GeNCl (R3m) | HSE06 | calculated band gap: 2.04 eV
NiPt(0001) surface (R-3m, rhombohedral) | RPBE | adsorption energy of atomic hydrogen at the GGA-RPBE level: -0.53 eV | ΔE_OH* (RPBE): -0.45 eV | RPBE adsorption energy of H relative to that of OH: -0.08 eV
RaGeSi5N8 (Cm), B on Si's site | derived from HSE06, and from the study of a defect (r2SCAN, against HSE06's band edges) | distance from the dopant's acceptor transition level to the nearer of the VBM and CBM: 1.68 eV
Cu2MgSiTe4(102) surface (I-42m, tetragonal) | r2SCAN+rVV10 | specific surface energy: 0.52 J/m²